{"formula": "Ag4ScF7", "sg": "C2/m", "xc": "r2SCAN meta-GGA", "electron mass (along b) [m_e]": 0.48, "electron mass (at 26° from [10−1]) [m_e]": 0.64, "electron mass (at 28° from [101]) [m_e]": 0.69}
{"formula": "As2Te2Se", "sg": "R-3m", "xc": "r²SCAN+rVV10", "electron density of states mass [m_e]": 0.19, "effective density of conduction states at 300 K [per cm³]": 2e+18, "distance to the next conduction band [eV]": 0.24, "hole mass [m_e]": 0.32, "hole density of states mass [m_e]": 1.3, "effective density of valence states at 300 K [per cm³]": 3.9e+19}
{"formula": "Zr5Sn3B", "sg": "P63/mcm", "xc": "r2SCAN meta-GGA", "electrons per atom (filled shells, B 2p)": 2.4, "band centre from the Fermi level (filled shells, B 2p) [eV]": -2.24}
{"formula": "Cs2Mg5Pb3", "sg": "I4/mmm", "xc": "r2SCAN meta-GGA", "formation energy [eV/atom]": -0.24}
{"formula": "Nb2Rh2InBi", "sg": "I-42d", "xc": "HSE06 hybrid DFT", "computed band gap [eV]": 0.96}
{"formula": "RhPt2Zn", "sg": "Cmmm", "xc": "r2SCAN meta-GGA", "computed band gap with spin-orbit coupling [eV]": 0.00}
{"formula": "Th4GeAsTe2", "sg": "P2/m", "xc": "r²SCAN+rVV10", "field gradient Vzz (Ge) [×10²¹ V/m²]": 2.00, "field gradient's asymmetry (Ge)": 0.20, "quadrupole coupling size (Ge) [MHz]": 9.49, "highest NQR line (Ge) [MHz]": 1.58, "field gradient Vzz (As) [×10²¹ V/m²]": 1.77, "field gradient's asymmetry (As)": 0.34}
{"formula": "NaRa4B3N6", "sg": "Im-3m", "xc": "r2SCAN meta-GGA", "distance to the next valence band [eV]": 0.00}